Within GW (G0W0@PBE), HfZrS4 (space group I-4m2) is found to have a calculated electronic band gap of 0.87 eV. Within DFT-LDA, Bi4PO4Cl (space group C2/m) is found to have a formation energy of -0.95 eV atom⁻¹. Cd2SeTe (space group P-4m2) was studied in r2SCAN+rVV10, where its calculated electronic band gap equals 0.93 eV. Within GGA-PBEsol, CuAlW2O8 (space group C2/c) is found to have an average Al-site bond length (6 nearest neighbors) of 1.912 Å.